With r²SCAN, we obtain for ThCr2Si2-type Co2LaP2 a density of 6.64 g/cm^3, a formation energy with respect to competing phases of -8 meV/atom, an atomization energy per atom of 5.04 eV per atom and a D(E_F) of 0.49 per eV per atom.